Computed values

SiO2(101) (α-cristobalite, 4.9 single silanols/nm²), loss peak (mostly the O-H stretch of hydrogen-bonded OH bonded to Si; the higher in wavenumber of 2 such) in the infrared difference spectrum (after less before, reacting groups only, field normal to the surface, 20 cm-1 line width) of the step Ge-O-H* + Hf(NMe2)4 → Ge-O-Hf(NMe2)3* + HNMe2 (earlier: GeCl4 binds at O-H and loses Cl as HCl, then H2O replaces the grafted group's Cl with OH, releasing HCl (three times)), A_cell = 1.6 nm²
functional: r2SCAN+rVV10
remark: not checked against measurements; the product may have lower forms
loss of infrared intensity per cell, expressed as that of a single line of equal height: 160 km/mol